First-principles data

rMS-RPBEl predicts that Ta5VAu2 [P-4m2] has an electronic density of states near the Fermi level (within about 0.4 eV) of 0.963 states/eV per atom, a spin polarization near the Fermi level of 12.92 % and a largest local magnetic moment (spin contribution) of 1.399 μB. LDA predicts that Zn2SiGeP4 [Pm] (1 + 1 superlattice) has an electronic density of states near the Fermi level (within about 0.4 eV) of 0.153 states/eV per atom. r2SCAN gives PdPtSi [P4/nmm] an electronic density of states near the Fermi level (within about 0.4 eV) of 0.215 states/eV per atom. r2SCAN predicts that SnSiC [I-4m2] has an electronic density of states near the Fermi level (within about 0.4 eV) of 0.288 states/eV per atom. r2SCAN gives Fe₂W₂ScLa [Pmna] (superlattice period 2 + 2) (remark: doubtful: it relaxed to a cell whose proportions differ from the given one's by over 8%) an electronic density of states near the Fermi level (within about 0.4 eV) of 1.036 states/eV per atom, a spin polarization near the Fermi level of -0.93 % and a largest local magnetic moment (spin contribution) of 2.582 μB. GFN1-xTB (tight binding) predicts that TiSeS [R3m] (superlattice period 2 + 2) has an electronic density of states near the Fermi level (within about 0.4 eV) of 1.698 states/eV per atom. PBEsol predicts that Nb₄TiHf [C2/m] (superlattice period 2 + 2) has an electronic density of states near the Fermi level (within about 0.4 eV) of 1.456 states/eV per atom. SCAN predicts that WVBC [Pmn2₁] (superlattice period 1 + 1) has an electronic density of states near the Fermi level (within about 0.4 eV) of 0.292 states/eV per atom. vdW-DF-C09 predicts that GaHf₂C [R-3m] has an electronic density of states near the Fermi level (within about 0.4 eV) of 0.303 states/eV per atom. r2SCAN gives ZnTi₃ [Pm-3m] an electronic density of states near the Fermi level (within about 0.4 eV) of 1.119 states/eV per atom. r2SCAN gives Fe4MnCoPt4Ni2 [P4mm] (2 + 2 superlattice) an electronic density of states near the Fermi level (within about 0.4 eV) of 0.693 states/eV per atom, a spin polarization near the Fermi level of -59.10 % and a largest local magnetic moment (spin contribution) of 3.852 μB. HSE06 gives YLuBiO2 [Cmme] (2 + 2 superlattice) an electronic density of states near the Fermi level (within about 0.4 eV) of 0.078 states/eV per atom. PBEsol predicts that SnPd [Pnma] has an electronic density of states near the Fermi level (within about 0.4 eV) of 0.266 states/eV per atom. r²SCAN+rVV10 gives VZrTe₄ [P-3m1] (superlattice period 1 + 1) an electronic density of states near the Fermi level (within about 0.4 eV) of 0.572 states/eV per atom, a spin polarization near the Fermi level of 54.48 % and a largest local magnetic moment (spin contribution) of 1.727 μB. PBEsol gives KNaNbCl2Br4 [C2/m] (2 + 2 superlattice) an electronic density of states near the Fermi level (within about 0.4 eV) of 0.767 states/eV per atom. AM05 predicts that Cr2Ga [I4/mmm] has an electronic density of states near the Fermi level (within about 0.4 eV) of 0.792 states/eV per atom. WC predicts that A-type Ce₂O₃ has an electronic density of states near the Fermi level (within about 0.4 eV) of 1.925 states/eV per atom, a spin polarization near the Fermi level of 74.45 % and a largest local magnetic moment (spin contribution) of 0.844 μB. HSE12 predicts that In₂CuAg [P-6m2] has an electronic density of states near the Fermi level (within about 0.4 eV) of 0.269 states/eV per atom. HSE06 gives Mg₂SrBaSi₂ [P4mm] an electronic density of states near the Fermi level (within about 0.4 eV) of 0.069 states/eV per atom. r2SCAN gives CuNiLaSi₂ [P4/nmm] an electronic density of states near the Fermi level (within about 0.4 eV) of 0.386 states/eV per atom. r2SCAN predicts that BaSrCaMg [Pmm2] (3 + 3 superlattice) has an electronic density of states near the Fermi level (within about 0.4 eV) of 1.080 states/eV per atom. MS-B86bl gives Ti₆TeS [C2/m] (superlattice period 2 + 2) an electronic density of states near the Fermi level (within about 0.4 eV) of 0.844 states/eV per atom. PBEsol predicts that TiNaS₂ [P-3m1] has an electronic density of states near the Fermi level (within about 0.4 eV) of 0.515 states/eV per atom. optPBE-vdW predicts that TiScGe [P4/nmm] has an electronic density of states near the Fermi level (within about 0.4 eV) of 0.901 states/eV per atom.